Computed values

## alpha-SnO [P4/nmm], sheet, 3 layers
DFT (PBEsol) results
ionization potential: 4.36 eV
expt.: SnO (P4/nmm): ionisation energy 4.65 eV (film, p-type, measured in air, photoelectron spectroscopy in air)

## brannerite-type CdV2O6 [C2/m], (010) surface, 7.1 Å film
DFT (PBE) results
ionization potential: 6.99 eV

## AlBN₂, Ge_B center in a sheet, 1 in 8
RPBE results
ionization potential: 3.22 eV

## monoclinic TiSnPtSe₆ [Cm, #8], 2D form, 3 layers
DFT-LDA results
ionization potential: 5.61 eV